At the r2SCAN+rVV10 shifted to the HSE06 gap level, C2H8Br2Si2 in Pbca shows a refractive index along the a axis at 589 nm of 1.68, a n (E ∥ b, λ = 589 nm) of 1.74 and a real part of the refractive index for E ∥ c at 589 nm of 1.82. At the r2SCAN shifted to the HSE06 gap + spin-orbit coupling level, K2CaMgBi2 in P-4m2 shows a refractive index at 589 nm (E ⊥ c) of 3.57 and a real part of the refractive index for E ∥ c at 589 nm of 3.53. According to r2SCAN+rVV10 shifted to the HSE06 gap, YPSe2S2 in P-1 has an index of refraction at 589 nm almost perpendicular to the ab-plane of 2.39, a principal refractive index at 589 nm (45° from a) of 2.60 and a real part of the refractive index at 589 nm with the electric field 35° off the b axis of 2.64. At the r2SCAN+rVV10 shifted to the HSE06 gap level, PaPuCl5 in P21/m shows a n (E ∥ b, λ = 589 nm) of 1.70, a principal refractive index at 589 nm (25° from a) of 2.01 and an index of refraction at 589 nm for light polarized 26° from the c-axis of 2.02. According to r2SCAN shifted to the HSE06 gap, Tl2OsCl2F4 in C2/m, monoclinic has an index of refraction at 589 nm for light polarized 64° from the c-axis of 1.70, a principal refractive index at 589 nm (40° from a) of 1.83 and a real part of the refractive index at 589 nm with the electric field 43° off the b axis of 1.89. According to r2SCAN+rVV10 shifted to the HSE06 gap, Na8Bi2Te in Immm, orthorhombic has a refractive index along the a axis at 589 nm of 3.43, a n (E ∥ b, λ = 589 nm) of 3.77 and a real part of the refractive index for E ∥ c at 589 nm of 3.47. At the r2SCAN shifted to the HSE06 gap level, Mo2O3(PO4)2 in P21/m shows a n (E ∥ b, λ = 589 nm) of 1.98, a principal refractive index at 589 nm (14° from a) of 2.04 and an index of refraction at 589 nm for light polarized 29° from the c-axis of 2.08. At the r2SCAN+U shifted to the HSE06 gap level, Na2CoGa2O6 in C2/m, monoclinic shows a refractive index along c* at a wavelength of 589 nm of 1.95, a refractive index along the a axis at 589 nm of 2.26 and a n (E ∥ b, λ = 589 nm) of 2.31. At the r2SCAN shifted to the HSE06 gap level, GdPdSbO6 in P312, trigonal shows a refractive index at 589 nm (E ⊥ c) of 2.34 and a real part of the refractive index for E ∥ c at 589 nm of 2.17. According to r2SCAN+rVV10 shifted to the HSE06 gap, NaInNpCl6 in P-31c has a refractive index at 589 nm (E ⊥ c) of 2.23 and a real part of the refractive index for E ∥ c at 589 nm of 2.27. According to r2SCAN shifted to the HSE06 gap, Chevrel-phase ThMo6S8 has a refractive index at 589 nm (E ⊥ c) of 4.89 and a real part of the refractive index for E ∥ c at 589 nm of 4.35. At the r2SCAN+U+rVV10 shifted to the HSE06 gap level, RbTl2TiBr6 in P-1, triclinic shows a real part of the refractive index at 589 nm with the electric field 27° off the b axis of 2.00, a principal refractive index at 589 nm (56° from a) of 2.02 and a principal refractive index at 589 nm (34° from a) of 2.03.